First-principles data

DFT-HSE06 run on Pb2CdSSe2 [I4mm], (100) surface, 8.4 Å film finished: theoretical band gap = 1.7 eV
DFT-r2SCAN run on NbMoSi [P-62m], (10-10) surface, 6.0 Å film finished: theoretical band gap = 0.0 eV